First-principles data

crystal	space group	functional	result
Sr5PbS6	C2/m	r²SCAN with spin–orbit coupling	valence spin splitting 0.00 meV; valence spin splitting coefficient α 0.00 eV Å; conduction spin splitting 0.00 meV; conduction spin splitting coefficient α 0.00 eV Å
Cs2RbVO4	P21/m	r²SCAN with spin–orbit coupling	valence spin splitting 0.00 meV; valence spin splitting coefficient α 0.00 eV Å; conduction spin splitting 0.00 meV; conduction spin splitting coefficient α 0.00 eV Å
Al2TeO6	P42/mnm	r²SCAN with spin–orbit coupling	valence spin splitting 0.00 meV; valence spin splitting coefficient α 0.00 eV Å; conduction spin splitting 0.00 meV; conduction spin splitting coefficient α 0.00 eV Å
KAsSeO6	P312	r²SCAN with spin–orbit coupling	valence spin splitting 2 meV; conduction spin splitting 0.00 meV
NaPbBr2Cl	Cmcm	r²SCAN with spin–orbit coupling	valence spin splitting 0.00 meV; valence spin splitting coefficient α 0.00 eV Å; conduction spin splitting 0.00 meV; conduction spin splitting coefficient α 0.00 eV Å
C6H14Cl2Na2O9S2	C2/c	r²SCAN with spin–orbit coupling	valence spin splitting 0.00 meV; valence spin splitting coefficient α 0.00 eV Å; conduction spin splitting 0.00 meV; conduction spin splitting coefficient α 0.00 eV Å
Na2LiAcBr6	R3	r²SCAN with spin–orbit coupling	valence spin splitting 0.00 meV; conduction spin splitting 0.00 meV
Tl2Cu2TiTe4	C222	r²SCAN with spin–orbit coupling	valence spin splitting 61 meV; valence spin splitting coefficient α 0.47 eV Å; conduction spin splitting 280 meV
RhPO4	Imma	r²SCAN with spin–orbit coupling	valence spin splitting 0.00 meV; valence spin splitting coefficient α 0.00 eV Å; conduction spin splitting 0.00 meV; conduction spin splitting coefficient α 0.00 eV Å
C2H8Cl6CuNZr	P21/c	r²SCAN with spin–orbit coupling	valence spin splitting 0.00 meV; valence spin splitting coefficient α 0.00 eV Å; conduction spin splitting 0.00 meV; conduction spin splitting coefficient α 0.00 eV Å
BaAu2(SO4)4	C2/m	r²SCAN with spin–orbit coupling	valence spin splitting 0.00 meV; valence spin splitting coefficient α 0.00 eV Å; conduction spin splitting 0.00 meV; conduction spin splitting coefficient α 0.00 eV Å
C12H11Br2NO4	P-1	r²SCAN with spin–orbit coupling	valence spin splitting 0.00 meV; valence spin splitting coefficient α 0.00 eV Å; conduction spin splitting 0.00 meV; conduction spin splitting coefficient α 0.00 eV Å
Zn2TiO4	P4322	r²SCAN with spin–orbit coupling	valence spin splitting 7 meV; valence spin splitting coefficient α 0.06 eV Å; conduction spin splitting 0.00 meV
rhombohedral ScF3	R-3c	r²SCAN with spin–orbit coupling	valence spin splitting 0.00 meV; valence spin splitting coefficient α 0.00 eV Å; conduction spin splitting 0.00 meV; conduction spin splitting coefficient α 0.00 eV Å
K3CuO2	P41212	r²SCAN with spin–orbit coupling	valence spin splitting 0.00 meV; conduction spin splitting 0.00 meV
BaAuScSe3	P21/m	r²SCAN with spin–orbit coupling	valence spin splitting 0.00 meV; valence spin splitting coefficient α 0.00 eV Å; conduction spin splitting 0.00 meV; conduction spin splitting coefficient α 0.00 eV Å